{"formula": "vapor-phase elimination of atomic Cl from MoCl4 to give MoCl3", "xc": "PBE0-D3(BJ)//ωB97X-D3(BJ)", "remark": "not checked against measurements", "bond dissociation energy at 0 K [eV]": 3.42}
{"formula": "amorphous In-Zn oxide (In:Zn = 5:1)", "case": "O atom (bonded to 3 In; 3.19 Å from the defect) at an O vacancy (charge +2; the missing O was bonded to 4 In; nearest metals In at 2.3 Å, In at 2.5 Å, In at 2.6 Å, In at 2.7 Å and Zn at 3.2 Å)", "xc": "LAK on r2SCAN geometries", "remark": "such values missed their lab check; a learned potential made the glass", "quadrupole coupling C_Q of ¹⁷O [MHz]": 5.81}
{"formula": "surface reaction Ti(NH)I2(ads) → Ti(HI)NI(ads) on TiN(100) with N/Ti termination", "xc": "optB88-vdW//rev-vdW-DF2", "remark": "this method puts whole depositions too far uphill", "reaction energy (each species adsorbed separately) [eV]": 2.56}
{"formula": "GaAs", "sg": "F-43m", "case": "copper on the gallium sublattice at the As-core 30° Shockley partial dislocation, Burgers vector 1/6⟨112⟩, line along ⟨110⟩, glide plane (111), core structure: glide set, with its core atoms paired along the line, one defect per 16.0 Å of line", "xc": "DFT (r2SCAN)", "distance from Cu to its nearest atom (in the bulk, charge -2) [Å]": 2.35, "Löwdin charge of Cu (in the bulk, charge -2) [e]": 0.74}
{"formula": "adsorbed SiHCl3 on clean NiAl(110)", "case": "coverage 1.08 per nm², intact", "xc": "r2SCAN+rVV10", "remark": "at best metastable, as a reacted form is lower in r2SCAN+rVV10", "shortest nonbonded distance from adsorbate Cl to surface Ni [Å]": 3.78, "largest change in Si-Cl bond length on adsorption [Å]": 0.002, "largest change in Si-H bond length on adsorption [Å]": 0.000}
{"formula": "Sb:Hf0.5Zr0.5O2 in the antipolar Pbca phase, 18.8 cation% Sb, with compensating V_O on 4.69% of O sites", "case": "stress-free, one quasi-random Hf13Zr13Sb6O61 cell", "xc": "DFT (r2SCAN)", "remark": "not checked against measurements; the antipolar phase is strongly distorted", "energy relative to the polar Pca21 phase [meV per formula unit]": 18.5}
{"formula": "amorphous 2:1:1 indium-gallium-zinc oxide", "case": "O atom (bonded to 3 In and 1 Zn; 3.80 Å from the defect) at interstitial H (charge -1; as a hydroxyl; nearest metals Ga at 2.4 Å, In at 2.5 Å, In at 2.6 Å, Zn at 2.7 Å and In at 3.0 Å)", "xc": "LAK on r2SCAN geometries", "remark": "such values missed their lab check; a learned potential made the glass; it may ionize in a larger cell; metals trap two of the electrons, and in HSE06 such forms are almost never as stable as charge +1", "quadrupole coupling C_Q of ¹⁷O [MHz]": -2.76}
{"formula": "the coincidence interface of Rh(111) with TiN(001)", "case": "matched at 16:11 surface cells, rotated by 4.3°, TiN strained by 2.4% and -0.8%", "xc": "DFT (r2SCAN)", "remark": "an idealized interface", "shortest Rh-N distance across the interface [Å]": 2.12, "shortest Rh-Ti distance across the interface [Å]": 2.45}